| Compound | Space group | Case | Functional | Result | observed |
|---|---|---|---|---|---|
| BaHfNi4Al6 | P6/mmm, #191 | (0001) plane strained biaxially by -1.2% | LDA | average DOS within approximately ±0.4 eV of the Fermi level 0.563 states/eV per atom | - |
| wurtzite InP | P63mc | - | PBE | modulus of rigidity (Hill average) 31.06 GPa; Young's modulus (Voigt–Reuss–Hill average) 79.38 GPa; c11 104.5 GPa; c12 42.29 GPa; c13 30.54 GPa | InP (zincblende, F-43m): shear modulus = 36.5 GPa (isotropic polycrystal average), Young's modulus = 93.8 GPa (isotropic polycrystal average) |